Calculated properties

| Crystal | Symmetry | System | Method | HSE06 hole DOS mass [mₑ] |
|---|---|---|---|---|
| InCuTeS | No. 9 | carriers: holes | HSE06 with spin-orbit coupling where it matters, at 300 K | 0.62 |